DFT results

crystal & theory & remark & activation barrier from the adsorbed reactant [eV] \\
\hline
dissociation of adsorbed SiHF into adsorbed SiH and F on Mo(111) & r²SCAN+rVV10//rev-vdW-DF2 & the same calculation in rev-vdW-DF2 missed its lab check & 0.26 \\
CH$_{3}$NC(CH$_{3}$)(O)NCH$_{3}$* → CH$_{3}$NC(CH$_{3}$)O* + CH$_{3}$N* on Ru(0001) & optB88-vdW//rev-vdW-DF2 & the same calculation in rev-vdW-DF2 missed its lab check & 0.29 \\